Calculated properties

We ran r2SCAN meta-GGA on Ar trapped at a vacancy of N in TiN in Fm-3m (Ar next to 6 Ti and 12 N) and found that its Ar vibrational energy ħω (lowest of three modes, frozen host lattice) is 33 meV, its ħω_2 of Ar in the frozen host (ω1 ≤ ω2 ≤ ω3) is 33 meV and its energy of the highest of the three local vibrational modes of Ar in a frozen host lattice is 33 meV. When a Si_La-Va_O pair in hexagonal La2O3 (lowest-energy configuration for each charge state) is calculated with DD-r²SCAN (remark: not checked against measurements), the lowest principal value of the elastic dipole tensor for q = +3, EF = E_VBM (positive = expansive) is -13.3 eV, the median eigenvalue of Pij for q = +3 and EF = Ev (positive = lattice expansion) is -7.8 eV and the most positive principal value of the elastic dipole tensor for charge state +3, Fermi level pinned at the VBM (positive for an expansive defect) is 7.3 eV. We ran ωB97M-V/SMD//B3LYP-D4 on the third intermediate in the aqueous oxidation of the Ga-P bond of Ga(OH)2(H2O)-PH2 (a cluster model of GaP) by Cl2 (3 further explicit waters, etchant at 1 mol/L, multistep oxidation; at this point: with the bond whole and a new group other than water on the metal after the oxidant has split) and found that its Ga–P(leaving group) Wiberg bond index is 0.56, its intrinsic atomic orbital (IAO) charge on the Ga center is 1.09 e, its leaving P atom charge (IAO) is 0.50 e and its WBI(Ga–Cl, new bond) is 0.52. We ran HSE06 hybrid DFT on an Al_In-C_O pair in bixbyite In2O3 (lowest-energy configuration for each charge state) (remark: not checked against measurements) and found that its change in defect formation energy at -1.5% volumetric strain under hydrostatic deformation, charge state +2, Fermi level at the VBM is 141 meV, its formation energy relative to the unstrained crystal at -2% biaxial strain in the (001) plane, most stable orientation, defect charge +2, Fermi energy at the valence band edge is -106 meV, its formation energy relative to the unstrained crystal at +2% biaxial strain in the (001) plane, most stable orientation, defect charge +2, Fermi energy at the valence band edge is -354 meV, its formation energy at -1% strain under [110] uniaxial stress relative to the unstrained crystal, charge state +2, energetically most favourable orientation, Fermi level at the valence band maximum is -64 meV and its formation energy at +1% strain under [110] uniaxial stress relative to the unstrained crystal, charge state +2, energetically most favourable orientation, Fermi level at the valence band maximum is -88 meV. When a Cu_Ti center in rutile (TiO2) (charge 0, spin 3/2, about C1 symmetry, nucleus: Ti with 6 O at 1.88 to 2.10 Å, 3.49 Å from the atom with the most spin) is calculated with HSE06 hybrid DFT (remark: not checked against measurements; a lower, rearranged state exists), the ⁴⁷Ti QCC is -17.6 MHz and the asymmetry parameter of the electric-field-gradient (EFG) tensor is 0.19. When an In atom (bonded to 6 O; 2.90 Å from the defect) at interstitial H (charge -1; as a hydroxyl; nearest metals Zn at 2.4 Å, Ga at 2.7 Å, In at 2.8 Å, In at 2.9 Å and Zn at 3.3 Å) in glassy InGaZnO4 is calculated with r2SCAN meta-GGA (remark: not checked against measurements; a learned potential made the glass; metals trap two of the electrons, and in HSE06 such forms are almost never as stable as charge +1; includes a lasting rearrangement of the glass; without the cell's charged background, about 0.2 eV higher per unit of positive charge; with the core hole its sign may differ), the ΔEB(In 1s, initial state) with respect to the pristine-film In average is -0.13 eV and the In 1s BE shift (initial state only, same atom, defective minus pristine) is 0.35 eV. When a surface Ti atom (bonded to H and 7 Si, and to N and Si of the adsorbate; 0.1 Å above the adsorbate-free surface's top heavy atom) beside reacted trisilylamine (split into H8NSi3 (on Si and Ti) and H (on Si and Ti)) on bare C54-TiSi2(001) (coverage 0.64 per nm²) is calculated with r²SCAN+rVV10 (remark: the thin slab distorts; the surface is metastable, as it has a lower form; other products may be lower), the r(Ti-H) is 2.04 Å, the shortest Ti–Si bond length is 2.59 Å, the largest bond length d(Ti–Si) is 2.92 Å, the Ti–N bond length to the adsorbate is 2.44 Å and the Ti–Si bond length to the adsorbate is 2.82 Å. We ran GGA-PBEsol on vacancy-assisted diffusion of substitutional Mg on Al sites in theta-Al2O3 (path: the lowest for long-range travel along one line, charge -4) (remark: the pair may not be bound; not checked against measurements) and found that its migration barrier is 2.66 eV. When polar o-ZrO2 with 6.25% of the cations replaced by Sc and 1.56% of the O sites left vacant as compensation ((001)-oriented film at -1% epitaxial strain, biaxial, one Zr30Sc2O63 special quasirandom structure, uniform switching through the t-phase) is calculated with r2SCAN meta-GGA (remark: not checked against measurements), the ferroelectric switching barrier is 31.8 meV per formula unit, the relative energy of the reversed state (initial state = 0, dopants not redistributed) is 4.6 meV per formula unit and the Psp (half the switching charge along c) is 51.2 μC/cm2. When *SiH2Cl2 → *SiH2Cl + *Cl on t-WSi2(112) (tetragonal phase, Si-terminated) is calculated with rev-vdW-DF2, the r(Cl···Si) of the scissile bond in the transition structure is 2.17 Å, the TS imaginary mode frequency with a frozen slab (absolute value) is 114 1/cm, the q_Bader(ads) at the TS is -0.29 e and the zero-point energy contribution to the forward activation barrier is -0.02 eV. When polar o-Hf0.5Zr0.5O2 with 6.25% of the cations replaced by Al and 1.56% of the O sites left vacant as compensation (biaxially strained (-2%) (001) film, one Hf15Zr15Al2O63 special quasi-random supercell, monodomain state, direction 1 the long axis and direction 3 the polar axis, with P measured from fluorite) is calculated with DFT-LDA (remark: not checked against measurements), the elastic stiffness C11 is 434 GPa, the elastic stiffness C22 is 418 GPa, the elastic stiffness C33 is 441 GPa, the elastic stiffness C23 is 161 GPa, the elastic stiffness C13 is 143 GPa and the elastic stiffness C12 is 201 GPa. We ran r²SCAN+rVV10 on a 4-atom Ru cluster on bare α-MoO3(010) (lowest heaped or upright form) (remark: an atom lies within the surface) and found that its shortest Ru-Ru distance in the cluster is 2.31 Å, its distance to the nearest surface O atom is 1.97 Å, its Bader net charge on the supported cluster (positive = electron-deficient) is 2.47 e, its μ_spin(cluster), Hirshfeld is 4.0 μB and its cluster–substrate binding energy excluding the relaxation of the detached cluster (positive = bound) is 7.11 eV. We ran optB88-vdW//rev-vdW-DF2 on N(CH3)2/Mo3Si(110) (Si-terminated) (remark: the same calculation in rev-vdW-DF2 missed its lab check) and found that its ΔE_form with CH4, NH3 and H2 gases as the energy reference is 0.92 eV. When the polar dissociation of an isolated YHCl2 molecule to YHCl⁺ and Cl⁻ by electron impact is calculated with ωB97M-V//ωB97X-D3(BJ) (remark: not checked against measurements), the 0 K thermochemical limit for the reaction is 8.18 eV. We ran GGA-PBEsol on InP in F-43m ((111)[11-2] shear at a constant hydrostatic pressure of 8 GPa, other stress components relaxed, stress and strain relative to the hydrostatic state) and found that its Cauchy shear stress at 21% shear strain is 2.55 GPa, its Cauchy shear stress at 24.5% shear strain is 2.57 GPa, its Cauchy shear stress at 26.2% shear strain is 2.56 GPa and its Cauchy shear stress at 28% shear strain is 2.48 GPa. We ran a collision-limit estimate on r²SCAN-D4//PBE0-D3(BJ) with Lindemann falloff on the gas-phase reaction WOF2 → WF2 + O (remark: not checked against measurements; the program warned about an electronic state; spin-orbit coupling is treated only roughly; a ground state's spin is unsure) and found that its log10(k_max / s⁻¹) at 300 °C in 100 Pa N2, with k_max an upper bound on the rate constant is -56.3. We ran r²SCAN-D4//ωB97X-D3(BJ) on the gas-phase dissociative electron attachment e⁻ + Hf(NCO)2 → Hf(NCO) + NCO⁻ (remark: not checked against measurements) and found that its 0 K thermochemical limit for the reaction is 2.05 eV. We ran GGA-PBEsol on a random distribution of Al on the Rh sublattice of Rh in Fm-3m (N_defects/N_sites = 5.8/100) and found that its d_min(Al–Al) is 2.80 Å, its minimum Al–Rh nearest-neighbor distance is 2.59 Å and its d_min(Rh–Rh) is 2.62 Å. We ran transition-state theory on optB88-vdW//r²SCAN+rVV10 on the reaction Ta(NtBu)(NMe2)3 → Ta(NtBu)(NMe2)2* + NMe2* (Ta(NtBu)(NMe2)3 = (tert-butylimido)tris(dimethylamido)tantalum) at a full inhibitor layer of butanethiol (bound by BuSH → C4H9* + S* + ½ H2; 2.7 per nm²) on bare (110) face of tungsten (surface cell area 1.48 nm², p = 10 Pa) (remark: not checked against measurements; the inhibitors move aside, over an unknown barrier; with estimated vibrations) and found that its log10 of the rate constant from the adsorbed state in s⁻¹ at 250 °C is 0.1. We ran GGA-PBEsol on SiC in P63mc (4H polytype, in compression along [2-1-10], other stresses relaxed) and found that its compressive load per unit instantaneous area at 12% axial shortening is 76.6 GPa, its compressive load per unit instantaneous area at 14% axial shortening is 94.4 GPa and its compressive load per unit instantaneous area at 16% axial shortening is 111.4 GPa. We ran HSE06 hybrid DFT on a Cu_Hf center in monoclinic HfO2 (charge 0, spin 1/2, about C1 symmetry, nucleus: O with 1 Cu at 1.86 Å and 2 Hf at 2.13 to 2.17 Å, 2.77 Å from the atom with the most spin) (remark: a lower, rearranged state exists) and found that its principal component of A(¹⁷O) with the smallest absolute value is -2.18 MHz, its ¹⁷O A-tensor eigenvalue of intermediate magnitude is -2.78 MHz, its largest-magnitude principal value of the ¹⁷O hyperfine tensor is -15.4 MHz and its core-polarisation term of the isotropic ¹⁷O HFCC is 3.66 MHz. We ran PBE0-D3(BJ) on gaseous SiH3 and found that its μ is 0.01 D, its E(HOMO) is -6.40 eV, its calculated H-L gap is 3.84 eV, its zero-point energy (ZPE) is 55.4 kJ mol⁻¹, its standard molar entropy at 298 K is 217 J/(mol K) and its harmonic wavenumber of the most intense infrared absorption is 2235 1/cm. When gaseous Mo(allyl) (name: (allyl)molybdenum) is calculated with binary-encounter-Bethe (BEB) theory on Hartree-Fock orbitals with an ωB97M-V threshold (remark: not checked against measurements; Hartree-Fock's electronic state may differ from DFT's), the total electron-impact ionization cross section at 50 eV is 14.2 Å², the total electron-impact ionization cross section at 70 eV is 14.6 Å², the total electron-impact ionization cross section at 100 eV is 13.9 Å², the total electron-impact ionization cross section at 200 eV is 10.8 Å², the total electron-impact ionization cross section at 500 eV is 6.27 Å² and the total electron-impact ionization cross section at 1000 eV is 3.78 Å². We ran RPBE ΔSCF on r²SCAN+rVV10 geometries on a surface Ni atom (bonded to 5 Si, and to Hf of the adsorbate; 0.2 Å below the adsorbate-free surface's top heavy atom) beside intact adsorbed HfCl4 on clean NiSi(010) surface (indexed in Pnma with b as the shortest axis) (adsorbate coverage of 0.89 per nm²) (remark: its lab check passed, but had no case like this; the thin slab distorts; the surface is metastable, as it has a lower form) and found that its Ni 2p3/2 binding energy shift relative to the substrate peak is 0.11 eV.